Relaxed structures from a DFT study of C on Al's site in AlN (P63mc)

They can include metastable forms and reference structures, such as a clean host or a free molecule. Learned potentials proposed many of the starting structures, and made any amorphous part.

A periodic cell (Al79CN80, net moment 1 μB), relaxed in HSE06:
160
Lattice="-12.4285 0 0 6.2142 -5.3817 9.9579 -1.5536 13.4542 0" pbc="T T T"
Al -12.437 1.788 0
Al -3.115 1.762 0.003
Al -10.963 4.547 0.025
Al -7.791 4.497 0.006
Al -9.314 7.236 0.034
Al -6.241 7.179 0.003
Al -1.536 9.758 0.023
Al -10.814 9.854 0.029
Al -7.741 9.886 0.007
Al -4.652 9.856 0.001
Al -12.421 12.538 0.003
Al -3.087 12.519 0.001
Al -6.209 12.553 0.004
C -11.908 7.476 0.217
N -12.294 7.252 1.623
N -10.869 -0.901 1.901
N -7.76 -0.889 1.897
N -4.654 -0.896 1.903
N -1.546 -0.909 1.903
N -9.329 1.804 1.895
N -6.216 1.794 1.898
N -3.108 1.783 1.905
N -0.003 1.789 1.901
N -10.883 4.504 1.908
N -7.769 4.489 1.905
N -4.662 4.481 1.896
N -1.551 4.469 1.884
N -9.282 7.194 1.92
N -6.21 7.18 1.909
N -3.114 7.185 1.883
N -1.537 9.848 1.907
N -10.836 9.889 1.913
N -7.749 9.878 1.908
N -4.654 9.869 1.904
Al -1.524 6.293 2.309
Al -10.878 0.897 2.487
Al -7.773 0.905 2.484
Al -4.663 0.898 2.495
Al -1.556 0.89 2.493
Al -9.322 3.595 2.49
Al -6.213 3.587 2.488
Al -3.108 3.586 2.482
Al -0.007 3.585 2.483
Al -10.828 6.293 2.467
Al -7.746 6.275 2.509
Al -4.652 6.273 2.482
Al -9.293 8.984 2.513
Al -6.203 8.971 2.499
Al -3.107 8.963 2.487
Al 0.039 9.001 2.464
Al -10.863 11.678 2.498
Al -7.759 11.671 2.5
Al -4.66 11.661 2.499
Al -1.547 11.653 2.488
N -1.511 6.303 4.277
N -9.324 -1.796 4.39
N -6.209 -1.788 4.401
N -3.116 -1.788 4.405
N -0.002 -1.798 4.388
N -7.781 0.894 4.378
N -4.669 0.901 4.395
N -1.564 0.897 4.397
N 1.544 0.894 4.384
N -9.317 3.594 4.391
N -6.214 3.581 4.391
N -3.107 3.59 4.392
N 0.005 3.587 4.38
N -7.757 6.267 4.411
N -4.651 6.269 4.391
N 1.555 6.292 4.36
N -9.308 8.97 4.404
N -6.209 8.968 4.401
N -3.107 8.973 4.387
N 0.011 8.958 4.356
Al -1.545 4.506 4.931
Al -3.082 7.169 4.937
Al -7.773 -0.895 4.986
Al -4.666 -0.881 5.005
Al -1.556 -0.898 4.986
Al 1.551 -0.897 4.982
Al -9.331 1.791 4.979
Al -6.233 1.785 4.979
Al -3.119 1.795 4.991
Al -0.007 1.794 4.978
Al -7.757 4.469 5.002
Al -4.665 4.474 4.988
Al 1.555 4.487 4.967
Al -9.31 7.173 4.983
Al -6.202 7.172 4.988
Al 0.007 7.175 4.968
Al -7.758 9.872 4.993
Al -4.659 9.87 4.988
Al -1.548 9.861 4.967
Al 1.56 9.865 4.978
N -1.552 4.498 6.846
N -6.212 -3.589 6.89
N -3.113 -3.576 6.892
N 0.001 -3.595 6.87
N 3.105 -3.605 6.873
N -7.781 -0.918 6.867
N -4.677 -0.86 6.927
N -1.565 -0.896 6.887
N 1.542 -0.904 6.88
N -6.258 1.769 6.869
N -3.142 1.793 6.907
N -0.022 1.795 6.876
N 3.079 1.792 6.862
N -7.74 4.45 6.923
N -4.678 4.459 6.906
N 1.558 4.486 6.868
N -9.308 7.156 6.885
N -6.208 7.168 6.889
N -3.1 7.166 6.855
N 0.004 7.17 6.865
Al -6.234 -1.789 7.479
Al -3.126 -1.775 7.484
Al -0.011 -1.798 7.469
Al 3.098 -1.804 7.474
Al -7.811 0.873 7.529
Al -4.729 0.944 7.51
Al -1.574 0.9 7.473
Al 1.537 0.893 7.473
Al -6.206 3.505 7.509
Al -3.094 3.597 7.463
Al -0.002 3.591 7.455
Al 3.103 3.568 7.471
Al -7.753 6.251 7.48
Al -4.655 6.266 7.462
Al -1.549 6.28 7.463
Al 1.558 6.272 7.47
Al -6.216 8.965 7.475
Al -3.111 8.967 7.458
Al -0.002 8.963 7.468
Al 3.109 8.958 7.469
N 4.477 0.789 9.334
N -4.668 -4.497 9.374
N -1.575 -4.476 9.362
N 1.54 -4.501 9.366
N 4.666 -4.518 9.371
N 3.067 -1.855 9.367
N -6.236 -1.799 9.374
N -0.032 -1.798 9.369
N -3.167 -1.733 9.386
N -1.6 0.908 9.375
N 1.482 0.888 9.367
N -3.064 3.614 9.364
N 0.002 3.593 9.362
N 3.103 3.569 9.368
N -7.732 6.197 9.384
N -4.657 6.255 9.367
N -1.551 6.289 9.363
N 1.558 6.269 9.369
N -4.817 1.108 9.496
N -6.105 3.349 9.496
Al 1.54 -0.906 9.946
Al 4.612 -0.901 9.927
Al 3.082 1.752 9.926
Al -3.131 -3.563 9.953
Al -0.01 -3.59 9.955
Al -3.108 7.182 9.956

A periodic cell (Al79CN80, charge -1), relaxed in HSE06:
160
Lattice="-12.4285 0 0 6.2142 -5.3817 9.9579 -1.5536 13.4542 0" pbc="T T T"
Al -1.572 4.495 0.003
Al -6.209 7.2 -0.001
Al -3.093 7.206 0.002
Al -7.801 9.875 0.004
Al -4.624 9.878 0.003
Al -9.423 12.59 0.012
Al -3.003 12.591 0.013
Al -11.026 9.901 0.069
Al -1.403 9.901 0.067
C -12.427 11.624 0.292
N -12.428 12.38 1.656
N -7.789 -0.909 1.904
N -4.66 -0.903 1.893
N -1.531 -0.906 1.906
N -9.306 1.789 1.876
N -6.211 1.79 1.899
N -3.109 1.79 1.9
N -0.013 1.788 1.88
N -10.872 4.473 1.898
N -7.76 4.484 1.9
N -4.662 4.481 1.899
N -1.56 4.478 1.909
N -0.001 7.147 1.911
N -9.316 7.156 1.902
N -6.212 7.176 1.899
N -3.11 7.159 1.905
N -7.77 9.859 1.904
N -4.656 9.861 1.903
N -10.861 9.807 1.958
N -1.568 9.808 1.958
Al -10.873 0.827 2.274
Al -7.773 0.892 2.475
Al -4.659 0.892 2.484
Al -1.549 0.895 2.48
Al -9.319 3.575 2.477
Al -6.214 3.584 2.491
Al -3.111 3.583 2.494
Al 0.004 3.574 2.48
Al -10.869 6.263 2.497
Al -7.763 6.272 2.491
Al -4.663 6.273 2.492
Al -1.559 6.267 2.506
Al -9.307 8.941 2.503
Al -3.12 8.943 2.507
Al 0 8.936 2.525
Al -6.213 8.972 2.485
Al -10.874 11.604 2.475
Al -1.553 11.606 2.476
Al -7.774 11.656 2.476
Al -4.653 11.657 2.477
N 1.556 0.847 4.273
N -9.331 -1.805 4.373
N -6.216 -1.795 4.376
N -3.104 -1.794 4.378
N 0.009 -1.802 4.375
N -7.767 0.889 4.373
N -4.658 0.893 4.383
N -1.558 0.896 4.381
N -9.318 3.582 4.383
N -6.213 3.585 4.393
N -3.114 3.588 4.396
N 0.004 3.582 4.387
N -7.763 6.275 4.389
N -4.665 6.277 4.39
N -1.56 6.271 4.413
N 1.561 6.272 4.407
N -0.001 8.946 4.42
N -9.313 8.951 4.406
N -6.214 8.975 4.377
N -3.115 8.951 4.409
Al -9.336 1.774 4.932
Al 0.02 1.771 4.931
Al -7.771 -0.903 4.963
Al -4.66 -0.902 4.973
Al -1.551 -0.898 4.966
Al 1.555 -0.902 4.967
Al -6.216 1.785 4.967
Al -3.109 1.794 4.982
Al -7.766 4.486 4.989
Al -4.666 4.491 4.995
Al -1.555 4.472 4.991
Al 1.56 4.474 4.985
Al -9.306 7.163 5.007
Al -6.215 7.188 4.981
Al -3.122 7.163 5.01
Al 0.001 7.156 5.005
Al -7.764 9.865 4.982
Al -4.664 9.866 4.983
Al -1.557 9.854 4.98
Al 1.558 9.852 4.978
N 0.013 1.795 6.849
N -6.224 -3.575 6.863
N -3.095 -3.574 6.864
N 0.001 -3.587 6.88
N 3.107 -3.592 6.879
N -7.775 -0.898 6.862
N -4.659 -0.897 6.871
N -1.547 -0.886 6.866
N 1.556 -0.89 6.868
N -6.217 1.779 6.858
N -3.112 1.807 6.884
N 3.104 1.801 6.852
N -7.754 4.507 6.89
N -4.676 4.509 6.895
N -1.56 4.481 6.894
N 1.564 4.485 6.888
N -9.292 7.165 6.919
N -6.214 7.217 6.86
N -3.134 7.164 6.921
N 0.001 7.162 6.908
Al -6.216 -1.792 7.472
Al -3.103 -1.789 7.471
Al 0 -1.788 7.463
Al 3.108 -1.794 7.464
Al -7.775 0.895 7.455
Al -4.662 0.894 7.468
Al -1.549 0.91 7.457
Al 1.559 0.907 7.464
Al -6.215 3.567 7.464
Al -3.132 3.606 7.499
Al 0.005 3.59 7.467
Al 3.13 3.6 7.486
Al -7.699 6.309 7.519
Al -4.73 6.311 7.522
Al -1.571 6.276 7.491
Al 1.574 6.277 7.491
Al -6.213 9.001 7.536
Al -3.118 8.977 7.474
Al 0 8.969 7.471
Al 3.12 8.976 7.474
N -4.659 -4.259 9.333
N -6.215 3.489 9.33
N -1.551 -4.465 9.368
N 1.552 -4.482 9.37
N 4.661 -4.465 9.368
N 0.007 -1.779 9.364
N 3.096 -1.791 9.365
N -6.245 -1.739 9.366
N -3.071 -1.737 9.363
N -4.654 0.888 9.367
N -1.545 0.934 9.361
N 1.559 0.919 9.365
N 4.642 0.894 9.359
N -3.161 3.626 9.396
N 0.004 3.616 9.371
N 3.16 3.625 9.387
N -7.568 6.339 9.445
N -4.86 6.341 9.446
N -1.607 6.297 9.389
N 1.608 6.299 9.389
Al -6.195 -3.558 9.923
Al -3.122 -3.555 9.921
Al -4.656 -0.906 9.946
Al -0.003 -3.581 9.954
Al 3.109 -3.587 9.955
Al -1.54 -0.865 9.954
Al 1.555 -0.883 9.955
Al -6.217 1.752 9.957
Al -3.121 1.817 9.954
Al 0 7.175 9.951

A periodic cell (Al79CN80, charge -2, net moment 1 μB), relaxed in HSE06:
160
Lattice="-12.4285 0 0 6.2142 -5.3817 9.9579 -1.5536 13.4542 0" pbc="T T T"
Al -12.408 1.807 0.001
Al -12.397 7.125 0.007
Al -9.309 7.154 0.006
Al -10.866 9.889 0.004
Al -4.639 9.888 0.012
Al -6.226 12.57 0.005
Al -3.247 12.72 0.049
Al -1.469 9.641 0.165
N -13.472 11.481 0.267
N -7.75 -0.9 1.907
N -4.65 -0.896 1.904
N -1.578 -0.879 1.907
N -9.311 1.8 1.906
N -6.215 1.788 1.895
N -3.113 1.803 1.9
N -0.013 1.807 1.914
N -10.873 4.47 1.904
N -7.757 4.486 1.901
N -4.666 4.477 1.88
N -1.564 4.486 1.899
N 0.011 7.146 1.908
N -9.316 7.159 1.911
N -6.211 7.177 1.891
N -3.121 7.153 1.888
N -10.882 9.841 1.915
N -7.768 9.867 1.895
N -4.652 9.868 1.905
N -1.567 9.726 2.023
Al -1.52 11.63 2.405
N -10.846 -0.88 2.497
Al -10.872 0.919 2.511
Al -7.779 0.885 2.485
Al -4.662 0.897 2.488
Al -1.547 0.909 2.51
Al -9.314 3.577 2.48
Al -6.211 3.575 2.475
Al -3.112 3.591 2.489
Al -0.008 3.588 2.493
Al -10.869 6.255 2.49
Al -7.758 6.274 2.485
Al -4.666 6.262 2.475
Al -1.559 6.274 2.49
Al -3.139 8.924 2.543
Al -9.322 8.968 2.478
Al -6.216 8.977 2.475
Al -10.853 11.65 2.51
Al -7.766 11.665 2.488
Al -4.658 11.662 2.511
Al 0.029 8.93 2.551
N -0.083 -1.851 4.392
N -9.233 -1.847 4.439
N -6.195 -1.792 4.388
N -3.119 -1.795 4.397
N -7.766 0.897 4.396
N -4.657 0.896 4.392
N -1.557 0.902 4.406
N 1.551 1.005 4.444
N -9.311 3.604 4.386
N -6.207 3.577 4.374
N -3.108 3.588 4.388
N -0.012 3.611 4.4
N -7.755 6.28 4.395
N -4.656 6.262 4.363
N -1.559 6.278 4.389
N 1.548 6.269 4.387
N -3.138 8.938 4.417
N 0.012 8.949 4.433
N -9.311 8.96 4.372
N -6.213 8.979 4.362
Al 1.549 -0.899 4.653
Al -9.332 7.183 4.942
Al -6.182 7.195 4.949
Al -7.749 -0.904 4.994
Al -4.658 -0.901 4.99
Al -1.555 -0.91 4.986
Al -9.314 1.81 4.995
Al -6.213 1.786 4.978
Al -3.108 1.795 4.988
Al -0.007 1.816 4.999
Al -7.755 4.474 4.952
Al -4.663 4.48 4.98
Al -1.563 4.492 4.991
Al 1.558 4.479 4.982
Al -3.117 7.16 4.997
Al -0.005 7.162 4.998
Al -7.766 9.867 4.972
Al -4.668 9.867 4.995
Al -1.572 9.853 4.98
Al 1.571 9.855 5.002
N 1.548 -0.889 6.795
N -9.339 7.195 6.828
N -6.172 7.201 6.82
N -6.225 -3.587 6.855
N -3.101 -3.584 6.871
N -0.004 -3.6 6.884
N 3.101 -3.594 6.893
N -7.753 -0.888 6.892
N -4.658 -0.904 6.889
N -1.564 -0.89 6.886
N -6.206 1.788 6.878
N -3.11 1.797 6.885
N -0.014 1.814 6.897
N 3.126 1.814 6.899
N -7.752 4.483 6.854
N -4.666 4.473 6.859
N -1.558 4.488 6.892
N 1.567 4.488 6.891
N -3.1 7.175 6.869
N -0.002 7.165 6.891
Al -7.738 6.318 7.251
Al 0.019 -1.784 7.414
Al 3.082 -1.772 7.409
Al 1.553 0.88 7.408
Al -6.212 -1.806 7.486
Al -3.103 -1.808 7.489
Al -7.759 0.897 7.474
Al -4.654 0.887 7.473
Al -1.556 0.897 7.473
Al -6.2 3.584 7.47
Al -3.119 3.595 7.493
Al 0.001 3.599 7.481
Al 3.13 3.603 7.479
Al -4.656 6.28 7.529
Al -1.57 6.284 7.494
Al 1.561 6.29 7.462
Al -6.213 8.974 7.528
Al -3.117 8.963 7.474
Al -0.007 8.97 7.468
Al 3.108 8.988 7.465
C -7.811 6.525 9.218
N -4.689 -4.306 9.324
N 0.005 -1.793 9.345
N 3.087 -1.756 9.34
N 1.55 0.909 9.339
N -4.486 6.163 9.314
N -1.554 -4.488 9.37
N 1.549 -4.475 9.373
N 4.615 -4.391 9.363
N -6.241 -1.754 9.38
N -3.08 -1.781 9.383
N -4.64 0.868 9.373
N -1.538 0.894 9.374
N 4.66 0.908 9.376
N -6.178 3.514 9.364
N -3.086 3.541 9.386
N 0.021 3.606 9.379
N 3.144 3.61 9.388
N -1.519 6.286 9.381
N 1.556 6.299 9.365
Al -3.147 -3.623 9.949
Al -0.02 -3.588 9.943
Al 3.073 -3.527 9.949
Al -1.541 -0.902 9.948
Al 1.54 -0.884 9.928
Al 4.644 -0.889 9.95
Al 0.006 1.804 9.942
Al 3.096 1.785 9.945
Al -4.652 -0.93 9.955
Al -1.562 4.495 9.952
Al -3.142 7.155 9.952

A periodic cell (Al79CN80, charge -3), relaxed in HSE06:
160
Lattice="-12.4285 0 0 6.2142 -5.3817 9.9579 -1.5536 13.4542 0" pbc="T T T"
Al -9.34 1.813 0.005
Al -6.188 1.849 0.006
Al -10.885 4.456 -0.001
Al -12.482 7.095 0.006
Al -9.333 7.156 0.008
Al -7.829 9.897 0.015
Al -6.237 12.566 0.01
C -11.07 11.507 0.138
Al -9.32 12.692 0.086
Al -11.027 9.617 0.155
N -4.646 -0.894 1.912
N -1.564 -0.899 1.906
N -9.303 1.814 1.92
N -6.186 1.827 1.913
N -3.107 1.79 1.901
N -0.015 1.806 1.911
N -10.883 4.477 1.908
N -7.757 4.485 1.894
N -4.657 4.493 1.891
N -1.573 4.469 1.896
N -9.318 7.143 1.903
N -0.024 7.133 1.907
N -6.218 7.18 1.892
N -3.12 7.163 1.898
N -1.553 9.835 1.907
N -7.787 9.871 1.913
N -4.669 9.871 1.893
N -7.653 -0.812 1.978
N -10.882 9.697 2.033
Al -10.862 11.659 2.233
N -10.892 -0.888 2.444
Al -10.873 0.913 2.487
Al -7.751 0.938 2.527
Al -4.658 0.895 2.494
Al -1.544 0.886 2.487
Al -9.32 3.591 2.491
Al -6.208 3.6 2.487
Al -3.115 3.576 2.484
Al -0.013 3.581 2.492
Al -10.885 6.268 2.496
Al -7.768 6.267 2.479
Al -4.67 6.28 2.483
Al -1.571 6.253 2.483
Al -9.308 8.927 2.544
Al -6.222 8.983 2.474
Al -3.113 8.972 2.467
Al -1.562 11.645 2.488
Al -7.747 11.673 2.526
Al -4.653 11.666 2.491
Al -0.037 8.925 2.556
N -9.236 -1.851 4.369
N -6.187 -1.802 4.415
N -3.119 -1.794 4.394
N -0.081 -1.847 4.423
N -7.768 0.917 4.422
N -4.661 0.895 4.4
N -1.561 0.898 4.401
N 1.552 0.994 4.423
N -9.322 3.611 4.392
N -6.219 3.586 4.383
N -3.117 3.583 4.388
N -0.021 3.606 4.402
N -7.777 6.268 4.364
N -4.674 6.275 4.389
N -1.556 6.263 4.373
N 1.544 6.275 4.396
N -9.293 8.933 4.423
N -0.029 8.942 4.439
N -6.216 8.979 4.361
N -3.123 8.966 4.357
Al 1.577 -0.913 4.609
Al -6.25 7.197 4.948
Al -3.095 7.19 4.927
Al -7.771 -0.915 4.959
Al -4.657 -0.904 5
Al -1.563 -0.907 4.993
Al -9.325 1.815 4.998
Al -6.216 1.791 4.989
Al -3.111 1.79 4.988
Al -0.005 1.805 4.991
Al -7.77 4.489 4.984
Al -4.674 4.472 4.965
Al -1.572 4.487 4.993
Al 1.546 4.484 4.99
Al -9.321 7.158 5
Al -0.011 7.159 5.005
Al -7.763 9.861 5.001
Al -4.663 9.862 4.98
Al -1.58 9.855 5.007
Al 1.564 9.862 4.957
N 1.552 -0.893 6.799
N -6.267 7.201 6.808
N -3.073 7.203 6.784
N -6.224 -3.592 6.877
N -3.098 -3.596 6.865
N -0.009 -3.596 6.899
N 3.101 -3.607 6.875
N -7.762 -0.9 6.874
N -4.66 -0.905 6.897
N -1.571 -0.887 6.892
N -6.215 1.779 6.88
N -3.124 1.803 6.892
N -0.023 1.811 6.893
N 3.108 1.808 6.894
N -7.771 4.473 6.861
N -4.689 4.479 6.859
N -1.586 4.491 6.898
N 1.54 4.484 6.892
N -9.337 7.169 6.873
N -0.012 7.16 6.898
Al -4.684 6.33 7.244
Al 0.022 -1.776 7.416
Al 3.08 -1.791 7.401
Al 1.546 0.873 7.413
Al -6.223 -1.812 7.485
Al -3.109 -1.814 7.492
Al -7.781 0.882 7.46
Al -4.671 0.885 7.482
Al -1.565 0.9 7.472
Al -6.241 3.575 7.472
Al -3.147 3.601 7.495
Al -0.021 3.599 7.484
Al 3.106 3.598 7.494
Al -7.77 6.281 7.53
Al -1.586 6.298 7.487
Al 1.555 6.283 7.497
Al -6.217 8.963 7.547
Al -3.118 8.965 7.503
Al -0.005 8.968 7.469
Al 3.107 8.962 7.47
N -4.493 6.704 8.994
N -4.65 -4.264 9.335
N 0.015 -1.757 9.346
N 3.085 -1.805 9.342
N 1.531 0.9 9.345
N -6.307 3.454 9.349
N 4.492 6.165 9.318
N 1.55 -4.476 9.376
N 4.653 -4.485 9.371
N -1.509 -4.376 9.4
N -6.25 -1.768 9.38
N -3.084 -1.744 9.382
N -4.676 0.88 9.382
N -1.558 0.914 9.371
N 4.613 0.857 9.365
N -3.166 3.575 9.395
N -0.042 3.612 9.382
N 3.065 3.554 9.385
N -1.594 6.311 9.388
N 1.505 6.292 9.383
Al 3.113 -3.596 9.945
Al -1.539 -0.885 9.946
Al 1.556 -0.886 9.931
Al 4.628 -0.924 9.945
Al -0.007 1.81 9.942
Al 3.08 1.782 9.944
Al 3.136 7.154 9.949
Al -6.189 -3.606 9.952
Al 1.541 4.503 9.95
Al 4.648 4.501 9.954
